At the LAK on r²SCAN geometries level, a Zn atom (bonded to 4 O at 1.91 to 2.11 Å) in a-InGaZnO4 (pristine structure from quench run 2) (remark: such values missed their lab check; a learned potential made the glass) shows a ⁶⁷Zn quadrupole coupling constant (C_Q) of -23.7 MHz.
At the r²SCAN level, a Zn atom (bonded to 4 O at 1.89 to 2.02 Å) in amorphous multicomponent oxide with In, Ga and Zn cations in a mole ratio of 1:3:2 (pristine structure from quench run 4) (remark: such values missed their lab check; a learned potential made the glass) shows a ⁶⁷Zn quadrupole coupling constant (C_Q) of -23.8 MHz and an EFG asymmetry parameter η of 0.38.
According to r²SCAN, a Zn atom (bonded to 4 O; 3.17 Å from the defect) at interstitial H (charge -1; as H on metal; nearest metals Zn at 1.6 Å, In at 2.1 Å, Zn at 2.6 Å, Zn at 3.2 Å and Zn at 3.2 Å) in amorphous In-Zn oxide (In:Zn = 1:5) (remark: such values missed their lab check; a learned potential made the glass; usually not the lowest form at this charge) has a ⁶⁷Zn quadrupole coupling constant (C_Q) of -22.9 MHz and an EFG asymmetry parameter η of 0.47.
According to r²SCAN, a Zn atom (bonded to 4 O; 3.57 Å from the defect) at interstitial H (charge -1; as H on metal; nearest metals Zn at 1.5 Å, In at 2.0 Å, In at 3.3 Å, Zn at 3.6 Å and In at 3.7 Å) in amorphous In-Ga-Zn oxide (In:Ga:Zn = 1:1:2) (remark: such values missed their lab check; a learned potential made the glass; usually not the lowest form at this charge; includes a lasting rearrangement of the glass) has a ⁶⁷Zn quadrupole coupling constant (C_Q) of -21.8 MHz and an EFG asymmetry parameter η of 0.36.
At the LAK on r²SCAN geometries level, a Zn atom (bonded to 4 O; 2.99 Å from the defect) at an O vacancy (charge 0; the missing O was bonded to 2 In and 2 Zn; nearest metals In at 1.8 Å, In at 2.2 Å, Zn at 2.4 Å, Zn at 3.0 Å and Zn at 3.4 Å) in amorphous multicomponent oxide with In, Ga and Zn cations in a mole ratio of 1:1:4 (remark: such values missed their lab check; a learned potential made the glass; it may ionize in a larger cell) shows a ⁶⁷Zn quadrupole coupling constant (C_Q) of -23.1 MHz.
At the LAK on r²SCAN geometries level, a Zn atom (bonded to 4 O; 3.56 Å from the defect) at an O vacancy holding two H (charge 0; as two H on metals; the missing O was bonded to 2 In and 1 Ga; nearest metals Ga at 1.8 Å, In at 2.1 Å, Zn at 3.0 Å, In at 3.2 Å and Zn at 3.4 Å) in amorphous multicomponent oxide with In, Ga and Zn cations in a mole ratio of 5:1:6 (remark: such values missed their lab check; a learned potential made the glass; includes a lasting rearrangement of the glass) shows a ⁶⁷Zn quadrupole coupling constant (C_Q) of 18.0 MHz.
According to r²SCAN with semicore states, a Zn atom (bonded to 4 O at 1.93 to 2.01 Å) in amorphous multicomponent oxide with In, Ga and Zn cations in a mole ratio of 3:1:1 (pristine structure from quench run 2) (remark: such values missed their lab check; a learned potential made the glass) has a ⁶⁷Zn quadrupole coupling constant (C_Q) of 23.6 MHz.
At the HSE06 on r²SCAN geometries level, a Zn atom (bonded to 4 O at 1.92 to 2.01 Å) in amorphous In-Ga-Zn oxide (In:Ga:Zn = 4:1:1) (defect-free, quenched sample 1) (remark: such values missed their lab check; a learned potential made the glass; the sign means little, as η is near 1) shows a ⁶⁷Zn quadrupole coupling constant (C_Q) of -16.3 MHz.